DFT results

crystal & space group & system & theory & remark & result \\
\hline
monoclinic HfO₂ & #14 & La on the Hf site complexed with Nb on the Hf site, charge +2, spin 1, about C1 symmetry, nucleus: O with 2 Hf at 2.04 to 2.09 Å, 1 O at 2.09 Å and 1 La at 2.35 Å, 6.05 Å from the atom with the most spin & r²SCAN on HSE06 geometries & - & ¹⁷O nuclear quadrupole coupling e²Qq/h -6.93 MHz; integrated spin magnetization in the atom's Voronoi volume 0.438 electrons \\
alpha-Al2O3 & R-3c & Cl on O's site next to F on O's site, charge +1, spin 1/2, about C1 symmetry, nucleus: O with 4 Al at 1.87 to 1.99 Å, 3.9 Å from the atom with the most spin & HSE06 & this charge is never the stable one; the sign means little, as η is near 1 & ¹⁷O nuclear quadrupole coupling e²Qq/h 2.61 MHz; asymmetry parameter of the electric-field-gradient (EFG) tensor 0.96 \\
HfZrO₄ & #7 & Mg on the Hf site complexed with W on the Hf site, polar orthorhombic phase, Hf and Zr in alternate (001) planes, charge -1, spin 1/2, about C1 symmetry, nucleus: O with 1 W at 1.92 Å and 2 Zr at 2.11 to 2.19 Å, 1.92 Å from the atom with the most spin & DD-PBE0 on HSE06 geometries & the sign means little, as η is near 1 & ¹⁷O nuclear quadrupole coupling e²Qq/h 2.42 MHz \\